Compound & System & Theory & Result \\
\hline
the intermediate in the aqueous oxidation of the Si-Si bond of SiH2F-SiH3 (a cluster model of silicon) by H2SO5 & 3 further explicit waters, etchant at 1 mol/L, its parts already together, multistep oxidation; at this point: adduct & ωB97M-V/SMD//B3LYP-D4 & Si-Si Wiberg bond order (bond to the leaving group) 0.93; intrinsic atomic orbital partial charge on the central silicon atom 0.92 e; IAO atomic charge on the departing Si atom 0.31 e; Wiberg bond index of the newly formed Si–O bond 0.37 \\
first transition state in the aqueous cleavage of the Si-Si bond of SiF-Si at a corner of a ten-atom cage cut from silicon and capped with H, as on a (111) face (a cluster model of silicon) by HF with H3O⁺ & 3 further explicit waters, etchant at 1 mol/L, its parts already together, associative path; at this point: Si-F forms and H transfer & ωB97M-V/SMD//B3LYP-D4 & Si-Si Wiberg bond order (bond to the leaving group) 0.84; intrinsic atomic orbital partial charge on the central silicon atom 0.71 e; IAO atomic charge on the departing Si atom 0.10 e; WBI(Si–F, forming) 0.26 \\
second transition structure in the aqueous cleavage of the silicon-silicon bond of SiH(SiH3)(OH)-SiH3 (a cluster model of silicon) by NH2O⁻ & 3 further explicit waters, etchant at 1 mol/L, associative path; at this point: Si-Si breaks & ωB97M-V/SMD//B3LYP-D4 & Si-Si Wiberg bond order (bond to the leaving group) 0.17; intrinsic atomic orbital partial charge on the central silicon atom 1.16 e; IAO atomic charge on the departing Si atom -0.27 e \\
the second transition state in the aqueous cleavage of the Si-Si bond of SiF3-SiH(SiH3)2 (a cluster model of silicon) by HF2⁻ & 3 further explicit waters, etchant at 1 mol/L, associative path; at this point: Si-F forms and H transfer & ωB97M-V/SMD//B3LYP-D4 & Si-Si Wiberg bond order (bond to the leaving group) 0.84; intrinsic atomic orbital partial charge on the central silicon atom 1.71 e; IAO atomic charge on the departing Si atom -0.08 e; WBI(Si–F, forming) 0.14 \\
second intermediate in the aqueous cleavage of the Si-Si bond of SiF2-Si on an edge of a ten-atom cage cut from silicon and capped with H, as on a (100) face (a cluster model of silicon) by water (helped by NH3) & 3 further explicit waters, etchant at 1 mol/L, associative path; at this point: adduct & ωB97M-V/SMD//B3LYP-D4 & Si-Si Wiberg bond order (bond to the leaving group) 0.89; intrinsic atomic orbital partial charge on the central silicon atom 1.21 e; IAO atomic charge on the departing Si atom -0.04 e; Wiberg bond index of the newly formed Si–O bond 0.70 \\
third intermediate in the aqueous cleavage of the Si-Si bond of SiH(NH2)2-SiH3 (a cluster model of silicon-rich nitride) by HF & 3 further explicit waters, etchant at 1 mol/L, associative path; at this point: adduct & ωB97M-V/SMD//B3LYP-D4 & Si-Si Wiberg bond order (bond to the leaving group) 0.83; intrinsic atomic orbital partial charge on the central silicon atom 1.24 e; IAO atomic charge on the departing Si atom 0.20 e \\
the first transition state in the aqueous cleavage of the Si-Si bond of SiH2(OH)-SiH3 (a cluster model of silicon) by NH2O⁻ & 3 further explicit waters, etchant at 1 mol/L, associative path; at this point: Si-O forms & ωB97M-V/SMD//B3LYP-D4 & Si-Si Wiberg bond order (bond to the leaving group) 0.95; intrinsic atomic orbital partial charge on the central silicon atom 0.87 e; IAO atomic charge on the departing Si atom 0.33 e; WBI(Si–O, forming) 0.19 \\
intermediate in the aqueous cleavage of the Si-Si bond of SiF3-SiH2SiH3 (a cluster model of silicon) by HF & 3 further explicit waters, etchant at 1 mol/L, associative path; at this point: adduct & ωB97M-V/SMD//B3LYP-D4 & Si-Si Wiberg bond order (bond to the leaving group) 0.89; intrinsic atomic orbital partial charge on the central silicon atom 1.70 e; IAO atomic charge on the departing Si atom 0.10 e \\
intermediate in the aqueous cleavage of the Si-Si bond of Si(OH)-Si at a corner of a ten-atom cage cut from silicon and capped with H, as on a (111) face (a cluster model of silicon) by water (helped by NH3) & 3 further explicit waters, etchant at 1 mol/L, direct path with no adduct; at this point: with the bond broken and a new group on the center & ωB97M-V/SMD//B3LYP-D4 & Si-Si Wiberg bond order (bond to the leaving group) 0.22; intrinsic atomic orbital partial charge on the central silicon atom 0.98 e; IAO atomic charge on the departing Si atom -0.28 e \\
INT1 on the aqueous pathway for OH⁻ scission of the Si–Si bond of the silicon model cluster Si(SiH3)2(OH)–SiH3 & 2 further explicit waters, etchant at 1 mol/L, associative path; at this point: adduct & ωB97M-V/SMD//B3LYP-D4 & Si-Si Wiberg bond order (bond to the leaving group) 0.48; intrinsic atomic orbital partial charge on the central silicon atom 0.88 e; IAO atomic charge on the departing Si atom -0.05 e \\
second transition state in the aqueous oxidation of the Si-Si bond of SiF3-SiH2PH2 (a cluster model of phosphorus-doped silicon) by HO2⁻ & 3 further explicit waters, etchant at 1 mol/L, multistep oxidation; at this point: 2 Si-O bonds form, Si-Si breaks, O-O breaks and H transfer & ωB97M-V/SMD//B3LYP-D4 & Si-Si Wiberg bond order (bond to the leaving group) 0.65; intrinsic atomic orbital partial charge on the central silicon atom 1.75 e; IAO atomic charge on the departing Si atom 0.29 e \\
first transition state in the aqueous cleavage of the Si-Si bond of Si(OH)2-Si on an edge of a ten-atom cage cut from silicon and capped with H, as on a (100) face (a cluster model of silicon) by acid hydrolysis with H3O⁺ & 3 further explicit waters, etchant at 1 mol/L, direct path with no adduct; at this point: Si-O forms, Si-Si breaks and H transfer & ωB97M-V/SMD//B3LYP-D4 & Si-Si Wiberg bond order (bond to the leaving group) 0.28; intrinsic atomic orbital partial charge on the central silicon atom 1.45 e; IAO atomic charge on the departing Si atom -0.40 e; WBI(Si–O, forming) 0.61 \\
the second transition state in the aqueous oxidation of the Si-Si bond of SiH2(SiH3)-SiH3 (a cluster model of silicon) by HO2⁻ & 4 further explicit waters, etchant at 1 mol/L, multistep oxidation; at this point: Si-O forms, Si-Si breaks, O-O breaks and H transfer & ωB97M-V/SMD//B3LYP-D4 & Si-Si Wiberg bond order (bond to the leaving group) 0.66; intrinsic atomic orbital partial charge on the central silicon atom 0.08 e; IAO atomic charge on the departing Si atom 0.69 e; WBI(Si–O, forming) 0.14 \\
TS2 for aqueous F⁻ cleavage of the Si-Si bond of SiF3-SiH2SiH3 (silicon cluster model) & 3 further explicit waters, etchant at 1 mol/L, associative path; at this point: Si-O forms & ωB97M-V/SMD//B3LYP-D4 & Si-Si Wiberg bond order (bond to the leaving group) 0.86; intrinsic atomic orbital partial charge on the central silicon atom 1.69 e; IAO atomic charge on the departing Si atom 0.10 e; WBI(Si–O, forming) 0.13 \\
first intermediate in the aqueous cleavage of the Si-Si bond of SiHF-Si on an edge of a ten-atom cage cut from silicon and capped with H, as on a (100) face (a cluster model of silicon) by water (helped by H3PO4) & 3 further explicit waters, etchant at 1 mol/L, associative path; at this point: adduct & ωB97M-V/SMD//B3LYP-D4 & Si-Si Wiberg bond order (bond to the leaving group) 0.76; intrinsic atomic orbital partial charge on the central silicon atom 0.96 e; IAO atomic charge on the departing Si atom -0.14 e; Wiberg bond index of the newly formed Si–O bond 0.63 \\